Calculated properties

A palladium atom occupying an yttrium lattice site in rhombohedral yttrium oxide fluoride [R3̄m, #166] (with the pure elements as reservoirs) was studied in HSE06 (remark: a hybrid suits this metal reservoir poorly; not checked against measurements), where its formation energy with Fermi level at valence band top (charge -3) equals 21.59 eV.

An interstitial fluorine atom in luzonite Ga₀.₇₅Al₀.₂₅As (an ordered alloy, in the growth that favours it most, with chemical potentials relative to the elements of -4.75 eV for F) was studied in r²SCAN with HSE06 band edges (remark: a lower state may be missing; not checked against measurements), where its formation energy with Fermi level at valence band top (charge +1) equals 2.47 eV, its formation energy with Fermi level at valence band top (charge -1) equals 2.80 eV and its formation energy with Fermi level in mid gap equals 1.96 eV.

Within r²SCAN with HSE06 band edges, interstitial Ag in BN [F-43m] (in the growth that favours it most, with chemical potentials relative to the elements of 0 eV for Ag) (remark: a lower state may be missing; not converged with the cell's size; an unsure finite-size correction; not checked against measurements) is found to have a formation energy with Fermi level at valence band top (charge +3) of 15.60 eV, a formation energy with Fermi level at valence band top (charge +2) of 15.81 eV and a formation energy with Fermi level at valence band top (charge -3) of 34.63 eV.

A bismuth atom occupying a titanium lattice site in cubic perovskite strontium titanium oxide (in the growth that favours it most, with chemical potentials relative to the elements of -1.73 eV for Bi and -8.87 eV for Ti) was studied in r²SCAN with HSE06 band edges (remark: not checked against measurements), where its formation energy with Fermi level at valence band top (charge +1) equals -0.67 eV and its formation energy with Fermi level in mid gap equals 1.00 eV.

Within r²SCAN with HSE06 band edges, a cerium atom occupying a germanium lattice site in α-quartz germanium oxide [P3₁21, #152] (in the growth that favours it most, with chemical potentials relative to the elements of -8.97 eV for Ce and -3.08 eV for Ge) (remark: not converged with the cell's size; not checked against measurements) is found to have a formation energy with Fermi level at valence band top (charge +2) of -0.15 eV, a formation energy with Fermi level at valence band top (charge 0) of 2.06 eV, a formation energy with Fermi level at valence band top (charge -1) of 6.91 eV and a formation energy with Fermi level in mid gap of 2.06 eV.

A tantalum atom occupying an aluminum lattice site in ordered In₀.₂₅Al₀.₇₅P [P4̄3m, #215] (an ordered alloy, in the growth that favours it most, with chemical potentials relative to the elements of -1.29 eV for Ta and -0.74 eV for Al) was studied in r²SCAN with HSE06 band edges (remark: not checked against measurements), where its formation energy with Fermi level at valence band top (charge +2) equals 0.94 eV, its formation energy with Fermi level at valence band top (charge +1) equals 1.64 eV, its formation energy with Fermi level at valence band top (charge 0) equals 3.01 eV, its formation energy with Fermi level at valence band top (charge -1) equals 5.49 eV, its formation energy with Fermi level at valence band top (charge -2) equals 8.48 eV and its formation energy with Fermi level in mid gap equals 2.84 eV.

Within r²SCAN with HSE06 band edges, an erbium atom occupying a zirconium lattice site in t-zirconium oxide (in the growth that favours it most, with chemical potentials relative to the elements of -8.15 eV for Er and -8.96 eV for Zr) (remark: the guest's 4f shell is frozen; not checked against measurements) is found to have a formation energy with Fermi level at valence band top (charge +1) of -0.01 eV.

A gallium atom occupying a calcium lattice site in CaF₂ (calcium difluoride) [Fm3̄m, #225] (in the growth that favours it most, with chemical potentials relative to the elements of 0 eV for Ga and -4.95 eV for Ca) was studied in r²SCAN with HSE06 band edges (remark: an unsure finite-size correction; not checked against measurements), where its formation energy with Fermi level at valence band top (charge -3) equals 25.88 eV.

A niobium atom occupying a germanium lattice site in cristobalite-like germanium(IV) selenide [I4̄2d, #122] (in the growth that favours it most, with chemical potentials relative to the elements of -2.18 eV for Nb and -0.06 eV for Ge) was studied in r²SCAN+rVV10 with HSE06 band edges (remark: not checked against measurements), where its formation energy with Fermi level at valence band top (charge +1) equals 0.64 eV, its formation energy with Fermi level at valence band top (charge 0) equals 1.52 eV, its formation energy with Fermi level at valence band top (charge -1) equals 3.31 eV, its formation energy with Fermi level at valence band top (charge -2) equals 4.96 eV, its formation energy with Fermi level at valence band top (charge -3) equals 7.47 eV and its formation energy with Fermi level in mid gap equals 1.52 eV.

A lead atom occupying a hafnium lattice site in CdI2-type hafnium disulphide (in the growth that favours it most, with chemical potentials relative to the elements of -1.27 eV for Pb and -5.1 eV for Hf) was studied in r²SCAN+rVV10 with HSE06 band edges (remark: not converged with the cell's size; not checked against measurements), where its formation energy with Fermi level at valence band top (charge +2) equals 2.89 eV.

Within r²SCAN+rVV10 with HSE06 band edges, Sn on S's site in stibnite Sb2S3 [Pnma] (on the 4c site with 3 Sb neighbours at a mean 2.75 Å, in the growth that favours it most, with chemical potentials relative to the elements of -0.51 eV for Sn and -0.53 eV for S) (remark: an unsure finite-size correction; not checked against measurements) is found to have a formation energy with Fermi level at valence band top (charge +6) of -2.23 eV.

Ir on Zn's site in MgZn3Se4 [P-43m] (an ordered alloy, in the growth that favours it most, with chemical potentials relative to the elements of 0 eV for Ir and -1.08 eV for Zn) was studied in r²SCAN with HSE06 band edges (remark: an unsure finite-size correction; not checked against measurements), where its formation energy with Fermi level at valence band top (charge +3) equals 1.36 eV.